We ran DFT-r2SCAN on a neutral missing P atom (v_P) in InNaP [No. 12] (36-atom simulation cell, with respect to the elemental phases) (remark: doubtful) and found that its ΔEf is 1.74 eV. We ran rev-vdW-DF2 on RhCr2N [No. 187] and found that its density of states N(E) averaged over approximately EF ± 0.4 eV is 0.909 states/eV per atom. When Ti2WHfO8 [No. 115] is calculated with WC, the E_form is -2.88 eV/atom. We ran DFT-r2SCAN on a neutral Cu-on-Ti antisite defect (Cu_Ti) in Al3Cu3Ti2 [No. 47] (supercell of 32 atoms) and found that its density of states N(E) averaged over approximately EF ± 0.4 eV is 0.630 states/eV per atom. When GeSb2Se4 [No. 8] is calculated with r²SCAN+rVV10, the a-axis lattice constant is 6.904 Å, the cell length b is 3.988 Å, the lattice parameter c is 13.41 Å, the ρ_calc is 5.770 g/cm³, the average nearest-neighbor distance is 2.767 Å and the Sb–neighbour distance averaged over the 6 closest atoms is 2.886 Å. We ran EAM (force field) on Al2AgCo [No. 225] and found that its lowest q = 0 optical phonon frequency ν_opt (minus sign if imaginary) is 115.1 1/cm. We ran DFT-r2SCAN on Bi at the Te position (Bi_Te) in HgK2Te2 [No. 72] (1 out of 12) and found that its ΔE_sub is 1.78 eV. When Au3Li2KP2 [No. 166] is calculated with OFR2, the average volume per atom is 20.7 Å^3/atom. When Ni2PdFe2Mn [No. 123] is calculated with DFT-PBEsol, the B0 is 183 GPa. We ran DFT-PBEsol on SnCsSb [No. 186] and found that its hole conductivity effective mass (directional harmonic mean) is 0.198 m₀, its shear modulus (VRH average) is 12.86 GPa, its modulus of elasticity (Hill average) is 32.51 GPa, its stiffness matrix element C11 is 39.29 GPa and its stiffness matrix element C12 is 17.38 GPa. We ran rVV10 on PbSnO3 [No. 148] (remark: doubtful: it relaxed to a cell whose proportions differ from the given one's by over 8%) and found that its shear modulus (VRH average) is 28.20 GPa, its modulus of elasticity (Hill average) is 72.83 GPa, its stiffness matrix element C11 is 160.7 GPa, its stiffness matrix element C12 is 75.84 GPa, its stiffness matrix element C13 is 43.10 GPa and its stiffness matrix element C33 is 40.28 GPa. We ran DFT-HSE06 on Si substituting for In (site 2 of 3) in In3Al2PSb4 [Cm] (1 in 9) and found that its calculated largest energy gap near the Fermi level is 0.743 eV and its calculated occupied-unoccupied gap is 0.000 eV.